Computed values

crystal; system; method; remark; initial-state C 1s core-level shift (CLS) in binding energy due to the defect for a single atom at 3.1 Å from its centre (highest in value of 4 inequivalent sites there) [eV]; initial-state C 1s binding-energy shift caused by the defect (mean over 2 atoms 3.2 Å from the defect's centre, the 4th highest in value of 4 sorts there) [eV]; defect-induced C 1s core-level binding energy shift (initial-state approximation, single atom at 3.2 Å from the defect centre, 3rd highest in value of 4 groups there) [eV]; defect-induced C 1s XPS binding energy shift in the initial-state approximation for an atom located 3.2 Å from the center of the defect, ranked 2nd of the 4 types there in descending order of value [eV]; initial-state C 1s binding-energy shift caused by the defect (mean over 2 atoms 3.2 Å from the defect's centre, the highest in value of 4 sorts there) [eV]; defect-induced C 1s core-level binding-energy shift without final-state effects, for an individual atom 3.3 Å from the defect centre [eV]
SiO2/4H-SiC (polar faces); "Si on C's site (charge +1; spin moment 1 μB; 6.4 Å into the 4H-SiC from the interface at the Si face (0001) of 4H-SiC; nearest its centre are Si at 0.0 Å, Si at 2.2 Å and Si at 2.2 Å) in a stack"; PBEsol on HSE06 geometries; "atoms' shifts narrowly missed their lab check; one small model of the interface; not converged with the cell's size"; 0.67; 0.33; 0.39; 0.45; 0.59; 0.41